Simulation summary

1. MoWP2I2 (P-6m2, hexagonal): LDA V/N 19.3 Å³ per atom